DFT results

Q: What does AM05 give for Zr4PdPt3Ge4 in Pm (remark: doubtful: the average over energy may be far from the value at the Fermi level itself, and can even change the other way)?
A: The density of states within about 0.4 eV of the Fermi level is 0.301 states/eV per atom.